DFT results

crystal, space group, theory, result
Ag3CoC6N6, "P-31m, No. 162", HSE06, computed smallest valence-to-conduction band gap at the same k-point 4.981 eV
CaK2I2Br2, "Cm, No. 8", r²SCAN, mean nearest-neighbor distance dNN(Br) 2.905 Å; mean nearest-neighbor distance dNN(I) 3.120 Å